Simulation summary

Task: estimate the r²SCANh result for Nb₁₆O₃₂RaSr₇ (space group Cm).
Answer: formation energy -2.88 eV per atom